Calculated properties

Crystal, Symmetry, Case, Method, Result, experiment
RbHSO4 (rubidium hydrogen sulphate), P21/c, -, MACE-MPA-0 (machine-learned potential), ΔH_f -1.73 eV/atom, "formation enthalpy -1159 kJ/mol (single crystal, 298 K)"
Ga4PAs3, I-42m, -4.5% biaxial strain in the (001) plane, TASK, m_e* 0.18 m0, "GaP0.25As0.75 (alloy, F-43m): electron mass 0.15 m_e (5.7e+18 carriers per cm³, 300 K, n-type, reflectivity and Faraday rotation)"
MoP (molybdenum monophosphide), P63/mmc, started as NiAs type, PBEsol, ΔH_f -0.71 eV/atom, -
WReS3Se, P3m1, -, LDA, D(E) averaged from about 0.2 eV below to about 0.2 eV above E_F 0.563 states/eV per atom; near-E_F spin polarization 4.35 %; max. atomic spin moment m_s 0.217 μ_B, -
brownmillerite barium indium oxide, -, +0.5% uniaxial strain along [001], PBE, energy relative to the unstrained structure 0.123 meV/atom; uniaxial stress σ (positive in tension) 0.543 GPa, -
CoPtCu, I4mm, -, PBE, mass density 13.48 g/cm³; average distance from each atom to its closest neighbor 2.567 angstrom; unit-cell parameter a 2.708 angstrom; unit-cell edge length c 10.67 angstrom; average nearest-neighbor distance at the 12-coordinate Pt site 2.667 angstrom, -
NaYPd10, P6/mmm, "+1.6% uniaxial strain along [0001], other dimensions held", PBE, D(E) averaged from about 0.4 eV below to about 0.4 eV above E_F 0.828 states/eV per atom, -
NaLiBi2Hf4O12, Pm, -, PBEsol, m_e* 0.87 m0, -